Computed values

ordered Sn₀.₇₅Ge₀.₂₅O₂ [R3̄] / AM05 / energy of mixing from SnO2 and GeO2 in the Pa-3 structure 2.922 meV/atom
ordered Sn₀.₅Ge₀.₅O₂ [P2₁/c] / AM05 / energy of mixing from SnO2 and GeO2 in the Pa-3 structure -2.327 meV/atom